* amorphous SiO2 with 4.1 OH per nm², reaction [C2H3O2]* + RuCp2 → C5H5* + [C2H3O2]Ru(C5H5) (RuCp2 = bis(cyclopentadienyl)ruthenium) at a full inhibitor layer of acetic acid (bound by AcOH + OH* → C2H3O2* + H2O; 3.4 per nm²), less one molecule per cell,, 1.45 nm² cell, gas at 10 Pa: transition-state theory on HSE06-D3(BJ)//r2SCAN+rVV10 (remark: not checked against measurements; from a constrained structure, not a true saddle; one patch of a glass that a learned potential made; the slab has a lower form; with estimated vibrations) log10 of the first-order rate constant for reaction of the adsorbed species, in s⁻¹, at 250 °C -19.4